[r2SCAN meta-GGA] Mn2FeGa3 (001) (space group No. 64): surface energy = 1.40 J/m2
[r2SCAN+rVV10] Sb2SeBr (space group R-3m), (0001) surface: surface energy = 0.14 J/m2
[r2SCAN meta-GGA] Fe8C (101) (space group No. 139): surface energy = 2.46 J/m2
[r2SCAN meta-GGA] HfZrN2 (110) (space group No. 123): surface energy = 1.63 J/m2
[r2SCAN+rVV10] Pd3Ge (100) (space group No. 140): surface energy = 1.82 J/m2
[r2SCAN+rVV10] orthorhombic tungsten(VI) fluoride (110): surface energy = 0.14 J/m2
[r2SCAN meta-GGA] Pd4Au3 (110) (space group No. 71): surface energy = 1.30 J/m2
[r2SCAN meta-GGA] Ti3Ga3C (110) (space group No. 227): surface energy = 1.65 J/m2
[r2SCAN meta-GGA] Be2GeSiAs4 (space group I-4), (211) surface: surface energy = 1.05 J/m2
[r2SCAN meta-GGA] Ba2La2MgZr3O12 (space group P1), (11-2) surface: surface energy = 1.23 J/m2
[r2SCAN meta-GGA] AgZnInSe3 (space group Cm), (001) surface: surface energy = 0.40 J/m2
[r2SCAN meta-GGA] HfMoAl6 (space group P4/mmm), (113) surface: surface energy = 1.75 J/m2
[r2SCAN meta-GGA] BaMg11Au (11-1) (space group No. 12): surface energy = 0.74 J/m2
[r2SCAN+D4] bismuth antimonide (11-20) (space group No. 160): surface energy = 0.61 J/m2
[r2SCAN+rVV10] SnV4O12 (10-2) (space group No. 2): surface energy = 0.62 J/m2
[DFT (PBEsol)] Ni3RhGa4 (110) (space group No. 123), no spin: surface energy = 1.29 J/m2